Calculated properties

PBEsol on r2SCAN geometries gives iron impurity atoms dissolved in TiN (No. 225) (chemical potentials bounded by the elemental phases or spontaneous vacancy formation, competing compounds not considered) (remark: not checked against measurements) a Ti-rich equilibrium activation enthalpy of interstitial diffusion, with its most stable site as the zero of energy of 4.16 eV and a N-rich equilibrium activation enthalpy of interstitial diffusion, with its most stable site as the zero of energy of 6.70 eV. rev-vdW-DF2 predicts that the reaction Al(C2H5)(hfac)* → Al(hfac)* + C2H5* on Al-terminated θ-CuAl2(001) (hfac: hexafluoroacetylacetonate) has an Al-C bond length in the transition state (breaking bond) of 2.96 Å, a modulus of the imaginary harmonic frequency of the transition structure on a rigid slab of 19 1/cm, a q_ads(TS), net Bader charge of -2.18 e and a ZPE(TS) − ZPE(reactant state) of -0.05 eV. r2SCAN-D4/SMD//B3LYP-D4 gives the aqueous cleavage of the Si-O bond of Si(OSiH3)2(SiH3)-OSiH3 (a cluster model of silicon's native oxide) by HF (1 M etchant, 3 more waters treated explicitly, associative channel) (remark: this method missed its lab check) a ΔG‡ at 25 °C (maximum rise in G from the reactants or any prior minimum) of 50.6 kJ mol⁻¹ and a log10 of the per-bond transition state theory rate in s⁻¹ at 25 °C in 1 M etchant of 3.9. LAK predicts that Y₃GaC (No. 221) (structure optimized with r2SCAN) (remark: its Fermi surface is small, so slight doping could change this greatly) has a ρ₀ × λ, isotropic constant electron mean free path of 239 ×10⁻¹⁶ Ω m². optB88-vdW//rev-vdW-DF2 gives Pt(111): SiH₃OC(CH₃)(CHC(CH₃)(O))* -> SiH₂OC(CH₃)(CHC(CH₃)(O))* + H* (remark: the same calculation in rev-vdW-DF2 missed its lab check; it probably has a faster way to split; the saddle is mainly another motion than the bond's breaking) an E_TS − E(gas-phase reactant) of -1.23 eV. ωB97M-V/SMD//B3LYP-D4 gives the aqueous cleavage of the Si-O bond of SiF3-OSiH3 (a cluster model of SiO2) by OH⁻ (3 further explicit waters, etchant at 1 mol/L, associative path) (remark: this method missed its lab check; no saddle was found, so a constrained structure stands in for it; in ωB97M-V/SMD it lies below a neighboring minimum, so is no barrier from that side) a free energy of TS1 (Si–O formation with H transfer) relative to the isolated reactants at 25 °C of 32.6 kJ mol⁻¹. ωB97M-V//ωB97X-D3(BJ) predicts that the gas-phase dissociation Si(vinyl)F3⁻ → SiF3 + C2H3⁻ (remark: not checked against measurements; the ion is at best metastable; a dipole-bound anion wouldn't show in this basis) has a ΔE of dissociation at 0 K of 3.88 eV. transition-state theory on r2SCAN+rVV10 predicts that (1-ethyl-1,4-cyclohexadiene)(ethylbenzene)ruthenium adsorbed on a-Ta₂O₅ (4.7 OH/nm²) (in-plane cell area 1.27 nm², pressure of the gas 10 Pa) (remark: not checked against measurements; one patch of a glass that a learned potential made; the slab has a lower form) has a log10(equilibrium coverage) of the molecularly adsorbed species at 250 °C, as a fraction of sites and with reactions neglected of -1.4. DFT-r2SCAN predicts that a Ga atom (bonded to 4 O; 2.88 Å from the defect) at interstitial H (charge +1; as a hydroxyl; nearest metals Zn at 2.4 Å, Zn at 2.5 Å, Zn at 2.7 Å, Ga at 2.9 Å and In at 2.9 Å) in amorphous multicomponent oxide with In, Ga and Zn cations in a mole ratio of 1:3:6 (remark: such values missed their lab check; a learned potential made the glass; the sign means little, as η is near 1) has a ⁷¹Ga quadrupolar coupling constant C_Q of -16.7 MHz and a quadrupolar asymmetry parameter η_Q of 0.93. r2SCAN ΔSCF gives the O atom (of those within 4 Å) whose 1s level changes most at an O vacancy (charge 0) in a-InZnO (In:Zn = 5:1) (remark: not checked against measurements; a learned potential made the glass; most sites may ionize in a larger cell; some sites aren't minima in HSE06; some sites include a lasting rearrangement of the glass) an O 1s ⟨ΔE_b⟩ over 6 sites (zero at the mean O binding energy of the film without defects) of -0.11 eV, an E_b(O 1s, lowest of 6 sites) − E_b(O 1s, defect-free film mean) of -0.92 eV, a ΔBE(O 1s) relative to the O mean in the defect-free film (max of 6 sites) of 0.51 eV and a dispersion (1 s.d.) of oxygen 1s core-level shifts among 6 sites of 0.49 eV. TASK on r2SCAN geometries predicts that bulk InAs (F-43m) in which Ge substitutes for 6.25% of the In (N_Ge = 1.1×10²¹ cm⁻³) (ordered neutral dopants, r2SCAN+rVV10 lattice parameters of the pristine host, spin-orbit coupling neglected) (remark: the same calculation in HSE06 missed its lab check) has a computed doped-minus-undoped band gap difference using the host-like band edges of -0.268 eV. PBEsol ΔSCF on r2SCAN+rVV10 geometries predicts that a Ti atom (bonded to 4 N) of gaseous tetrakis(ethylmethylamido)titanium (Ti(NEtMe)4) (isolated gas-phase molecule) (remark: less sure for a transition metal in a compound) has a XPS chemical shift of Ti 2p3/2 vs. Ti bonded to 4 Cl in TiCl₄(g) of -4.35 eV. HSE06 (relaxed in HSE06) predicts that an interstitial O2 molecule in amorphous In-Ga-Zn oxide (In:Ga:Zn = 2:1:2) (at a site beside a void where it rests at charge 0 as a triplet O2 molecule, with O bonded to Zn at 2.35 Å, and O bonded to In at 2.56 Å) (remark: a learned potential made the glass; not checked against measurements, and a related check on crystals missed; one site in one model) has a (0/2−) CTL below the CBM of 0.52 eV, a (0/−) CTL below the CBM of 0.61 eV and a (−/2−) CTL below the CBM of 0.44 eV. PBEsol (partly with r2SCAN force constants) + T-matrix and Boltzmann transport gives an arsenic-on-germanium substitution in rutile GeO₂ (No. 136) (+1 charge state, 1 × 10²⁰ defects per cm³, excluding scattering by free carriers, isotropic average) (remark: the same calculation in r2SCAN missed its lab check on dopants that give free carriers; the defect's scattering is probably a little low; the change in the bonds probably reaches beyond the atoms calculated) a suppression of the phonon thermal conductivity at 300 K of 3.6 % and an additional thermal resistivity at 300 K of 0.82 m K/kW. r2SCAN+rVV10 gives lone Hf atom on a substrate-free pristine 1T-HfS₂ single layer (remark: not checked against measurements) a penetration barrier through the sheet from the landing site of 2.71 eV. HSE06 on r2SCAN geometries gives an O atom (bonded to 1 In and 3 Zn; 3.72 Å from the defect) at interstitial H (charge -1; as a hydroxyl; nearest metals Zn at 2.4 Å, Zn at 2.4 Å, In at 2.5 Å, In at 2.6 Å and Zn at 3.4 Å) in a-InZnO (In:Zn = 1:3) (remark: such values missed their lab check; a learned potential made the glass; it may ionize in a larger cell; metals trap two of the electrons, and in HSE06 such forms are almost never as stable as charge +1; the sign means little, as η is near 1) a C_Q (e²qQ/h) of ¹⁷O of 1.45 MHz. harmonic transition-state theory on r2SCAN+rVV10//rev-vdW-DF2 predicts that the reaction Cu(acac)* + O* → Cu(CH3C(O)CHC(CH2)O)* + OH* on Cu(111) (acac: acetylacetonate) (remark: the same calculation in rev-vdW-DF2 missed its lab check on barriers) has a log10 of the forward rate constant in s⁻¹ at 200 °C, per site at unit coverages of 6.9, a log10 of the forward rate constant in s⁻¹ at 300 °C, per site at unit coverages of 7.7, a log10 of the forward rate constant in s⁻¹ at 400 °C, per site at unit coverages of 8.3 and a lg(k_rev/s⁻¹) at 300 °C, site-normalised, unit coverages of 6.5. rev-vdW-DF2 gives the splitting of Co(CH₂CHCH₂)(CO)* into Co(CH₂CHCH₂)* and CO* on the CoSi₂(111) surface with silicon as the outermost layer (remark: this method missed its lab check) an energy barrier for the surface reaction from the adsorbed initial state of 0.42 eV. PBE0-D3(BJ)//ωB97X-D3(BJ) predicts that gaseous CCl3O (name: trichloromethoxy radical) (remark: this method's mean absolute error is over its lab check's limit) has an AEA of 4.71 eV. HSE06 on r2SCAN geometries predicts that a hydroxyl's H at interstitial H (charge -1; with two electrons trapped on metals) in amorphous Ga-Zn oxide (Ga:Zn = 5:1) (remark: such values missed their lab check, which had only other elements; a learned potential made the glass; some sites may ionize in a larger cell; some sites include a lasting rearrangement of the glass; most sites are probably less stable than at charge +1) has a ²H quadrupole coupling e²qQ/h (C_Q), average magnitude over 8 sites of 0.281 MHz, a magnitude of the ²H NQCC C_Q, lowest of 8 sites of 0.263 MHz, a highest absolute value of C_Q(²H) across 8 sites of 0.302 MHz, a 1σ scatter of absolute ²H C_Q values over 8 sites of 0.012 MHz, a size of the quadrupole coupling C_Q of ²H (mean over the 4 sites where its O is bonded to 2 Ga) of 0.277 MHz and a magnitude of the ²H NQCC C_Q, 3-site average for O–H groups bound through O to 1 Ga and 1 Zn of 0.290 MHz. a collision-limit estimate on r2SCAN-D4//PBE0-D3(BJ) gives the gas-phase reaction SnH3(OtBu) → SnH3 + OtBu (remark: not checked against measurements) an upper-limit estimate of log10(k_∞ / s⁻¹) at T = 200 °C of -15.1, an upper-limit estimate of log10(k_∞ / s⁻¹) at T = 300 °C of -9.3 and an upper-limit estimate of log10(k_∞ / s⁻¹) at T = 400 °C of -5.2. LC-ωPBE-D3(BJ)/SMD//B3LYP-D4 predicts that the aqueous Si-Si cleavage reaction between HF and the SiH₂(OH)-SiH₂SiH₃ cluster model of silicon (1 M etchant, 3 more waters treated explicitly, associative channel) (remark: this method missed its lab check; in ωB97M-V/SMD it lies below a neighboring minimum, so is no barrier from that side) has a Gibbs free energy of TS3 (H transfer) relative to the separated reactants at 25 °C of 70.6 kJ mol⁻¹. CCSD(T)//ωB97X-D3(BJ) predicts that the gas-phase reaction NH3 + SiF(OSiH3)3 → HF + Si(NH2)(OSiH3)3 (second reactant: a molecular model of a fluoride; surface modeled: silica) (remark: not checked against measurements) has a molar reaction enthalpy Δ_rH at T = 298 K of 83.7 kJ mol⁻¹. r2SCAN+rVV10//rev-vdW-DF2 predicts that the reaction CH3CHC(O)CHC* → CH3CC(O)CHC* + H* on Ru(0001) (remark: the same calculation in rev-vdW-DF2 missed its lab check) has an energy barrier for the surface reaction from the adsorbed initial state of 0.78 eV. DFT-PBEsol gives rock-salt MgO with 2 Be for Mg in 16 formula units (one quasi-random cell, (111) film clamped to the lattice of NbN, space group P1, pseudocubic axes a ≤ b ≤ c, single domain at 0 K and fixed strain) (remark: the same calculation in r2SCAN+rVV10 missed its lab check; r2SCAN+rVV10 misses the rise in permittivity seen in real (Be,Mg)O films) an orientationally averaged static dielectric constant of 12.7, a through-thickness static relative permittivity of 12.3, a static relative permittivity along the a axis of 12.1, a static relative permittivity along the b axis of 12.2 and a static dielectric tensor component ε_cc of 13.7. detailed balance with unit sticking on optB88-vdW//rev-vdW-DF2 predicts that AlClF2 adsorbed on Al-terminated Al3Ti(110) (remark: the same calculation in rev-vdW-DF2 missed its lab check on binding energies) has a log10(k_d/s⁻¹) for desorption at 200 °C of -5.7, a log10(k_d/s⁻¹) for desorption at 300 °C of -1.7 and a log10(k_d/s⁻¹) for desorption at 400 °C of 1.0. HSE06-D3//r2SCAN+rVV10 predicts that BCl₃ on substrate-free monolayer h-BN (molecular adsorption, coverage 0.74 nm⁻²) (remark: not checked against measurements) has an adsorption energy (negative if bound) of -0.39 eV. one-shot HSE06 on r2SCAN+rVV10 orbitals and geometries gives a free-standing (100) slab of polar orthorhombic (Pca21) Hf₀.₅Zr₀.₅O₂ with 6 cation layers (polar axis c, Hf and Zr in alternate planes, 1×2 cell, bare, doped with 2 N for O and 1 O vacancy per 51 Å² cell, dopants in the middle layers) (remark: not checked against measurements; the doped film is only metastable; the k-mesh can miss a band edge) an ionisation energy (face with the higher vacuum level before doping) of 7.72 eV, an ionisation energy (face with the lower vacuum level before doping) of 7.74 eV, an electron affinity (face with the higher vacuum level before doping) of 3.09 eV, an electron affinity (face with the lower vacuum level before doping) of 3.12 eV and a computed band-gap energy (counting any surface states) of 4.6 eV. DFT-r2SCAN gives a Ta atom (bonded to 1 O at 2.21 Å, 5 N at 2.22 to 2.32 Å and 1 Ta at 2.78 Å; in the electrode's outer plane) in a stack of monoclinic HfO2(001) between TaN(001) electrodes (remark: one small model of the interface; the stack has a lower, rebuilt form) a ground-state net Bader charge on the tantalum atom of 1.88 e. DFT-PBEsol gives wurtzite-structure GaN containing 8.33 at.% zinc and 8.33 at.% titanium relative to total cations ((0001) film, -2% biaxial strain, one Ga₄₀Zn₄Ti₄N₄₈ SQS) (remark: not checked against measurements) a unit-cell edge length a of 3.135 Å and a cell length c of 5.245 Å. r2SCAN-D4//ωB97X-D3(BJ) gives the gas-phase silylation In(CH3)3 + SiH2Cl2 → In(SiHCl2)(CH3)2 + CH4 (remark: not checked against measurements) a 298 K activation enthalpy for the singlet channel measured from the separated-reactant asymptote of 116.5 kJ mol⁻¹. DFT-r2SCAN predicts that an O atom (bonded to 4 Ga; 2.96 Å from the defect) at an O vacancy holding one H (charge +1; as H on metal; the missing O was bonded to 3 Ga; nearest metals Ga at 1.9 Å, Ga at 2.2 Å, Ga at 2.3 Å, Ga at 3.3 Å and Ga at 3.7 Å) in amorphous Ga2O3 (remark: such values missed their lab check; a learned potential made the glass) has a C_Q (e²qQ/h) of ¹⁷O of 2.47 MHz and a quadrupolar asymmetry parameter η_Q of 0.39.